{"compound": "trigonal MgZnTeSe", "space_group": "P3m1", "method": "py-sc-fermi, on r²SCAN's energies with HSE06's band edges", "log₁₀(p/cm⁻³) at 300 K": 16.3}
{"compound": "MgZnTeS", "space_group": "P3m1", "method": "py-sc-fermi, on r²SCAN's energies with HSE06's band edges", "log₁₀(p/cm⁻³) at 300 K": 18.0}
{"compound": "trigonal ordered Mg0.5Zn0.5Te", "space_group": "P3m1", "method": "py-sc-fermi, on r²SCAN's energies with HSE06's band edges", "log₁₀(p/cm⁻³) at 300 K": 11.6}